Compound & Symmetry & Case & Method & Result \\
\hline
trigonal GeHgS & P3m1 & - & r2SCAN+rVV10 shifted to the HSE06 gap & ordinary refractive index at 589 nm 3.76; n$_c$(589 nm) 4.18 \\
monoclinic BiF$_5$Ni & C2/c & - & r2SCAN+U & atomic volume 15.2 Å³/atom \\
BaNi3As2 & C2/m & - & r²SCAN & main component V$_{zz}$ of the EFG tensor at Ba -8.77 ×10²¹ V/m²; Ba quadrupolar asymmetry parameter η$_Q$ 0.35; absolute value of the nuclear quadrupole coupling constant of barium 50.0 MHz; highest Ba NQR frequency 25.5 MHz \\
YMnC2 & P63/mmc & - & r²SCAN & product of resistivity and electron mean free path along the least favourable axis 46.3 ×10⁻¹⁶ Ω m² \\
hexagonal ReSiTi & P$\bar{6}$2m & - & r²SCAN & real part of the relative permittivity at 633 nm 24; imaginary part of the relative permittivity at 633 nm 33 \\
SrNi4P6 & C2/c & - & r2SCAN+SOC & energy separation of the spin-split valence bands 0.00 meV; coefficient α of the SOC-induced valence-band spin splitting 0.00 eV Å; spin-orbit-induced spin splitting in the conduction band 0.00 meV; linear spin-splitting coefficient of the conduction band 0.00 eV Å \\
tetragonal InRu$_3$V$_2$ & P4/mmm & - & r²SCAN & perceptual lightness L* 82; CIE a* 0.00; CIELAB b* (+ yellow, − blue) 0.00; C* (CIELAB color) 1 \\
trigonal Al$_2$F$_9$In & P321 & - & r²SCAN & m$_e$* in the ab plane 0.73 m_0; electron effective mass m$_e$* along the c direction 0.81 m_0 \\
CaZnSi & P63/mmc & - & r²SCAN & mean Bader charge on calcium atoms 1.41 e; mean Bader charge on zinc atoms -0.23 e; mean Bader charge on silicon atoms -1.18 e \\
AgAu2Sn8 & C2/m & 119Sn Mössbauer spectrum & r²SCAN & average isomer shift relative to CaSnO$_3$ or SnO$_2$ 2.72 mm/s \\
triclinic C$_{13}$H$_{18}$BrNO$_2$S & P$\bar{1}$ & - & r2SCAN+rVV10 & nearest-neighbour bond length d(H–N) 1.02 Å; nearest-neighbour bond length d(C–H) 1.08 Å; closest C–C contact distance 1.39 Å; nearest-neighbour bond length d(O–S) 1.44 Å; nearest-neighbour bond length d(C–Br) 1.99 Å \\
monoclinic CrSe$_6$Sn$_2$Tl$_3$ & C2/m & - & r2SCAN+rVV10 & ΔH$_f$ -0.54 eV atom⁻¹ \\